Crystal & Space group & System & Functional & Remark & Result & experimental value \\
\hline
1T-stannic selenide & - & +4.5% [11-20] uniaxial strain & HSE06+D3(BJ) & - & calculated energy gap 0.8 eV & unstrained SnSe2 (P-3m1): band gap 1.0 eV \\
Ge3Si11 & R3m & +0.8% uniaxial strain along [1-100] & HSE06 & - & lattice parameter a 3.901 Å; cell parameter along the c axis 66.44 Å; volumetric mass density 3.012 g/cm^3; mean nearest-neighbour distance 2.365 Å; shortest Ge–X distance (X in the first shell) 2.388 Å; longest Ge–X distance (X = first-shell neighbor) 2.407 Å & - \\
orthorhombic Freon 13 & Cmc2_1 & P = 8 GPa & BLYP+D3(BJ) & - & lowest zone-center optical phonon frequency (negative if imaginary) 58.98 cm-1 & - \\
trigonal Na2K3RbSb2 & P3m1 & - & LC-ωPBE & without LO-TO splitting & ω_max(Γ) 157 cm-1 & - \\
L12 Rh3V & - & +2.4% strain along [001], no Poisson relaxation & r2SCAN & - & lowest zone-center optical phonon frequency (negative if imaginary) 93.82 cm-1 & - \\
rhombohedral Pd3Se2 & R32 & P = 5 GPa & MACE-MPA-0 (machine-learned potential) & without LO-TO splitting & ω_max(Γ) 165 cm-1 & - \\
CaPtPb2O6 & Cmmm & - & r2SCAN & - & longest Pt–X distance (X = first-shell neighbor) 1.990 Å & - \\
CsSiSe3 & P-1 & - & HISS+SOC & - & lowest zone-center optical phonon frequency (negative if imaginary) 27.56 cm-1 & - \\
Al7As5Sb2 & R3m & - & PET-OMat-S (machine-learned potential) & - & atomic volume 25 Å3/atom & - \\
monoclinic AlIn3As2SbP & Cm & - & PBEsol & - & longitudinal sound speed in the polycrystalline material 4.308 km s⁻¹; shear sound speed (polycrystalline) 2.335 km s⁻¹; Debye temperature (elastic) 257.0 K & - \\
Mo3S3Se2Te & P3m1 & -0.8% uniaxial strain along [1-100] & r2SCAN+D3(BJ) & - & avg. transverse strain ε_T 0.192 % & - \\
cubic PdNi3Si8 & Pm-3m & - & OFR2 & - & heat of formation -0.3 eV/atom & - \\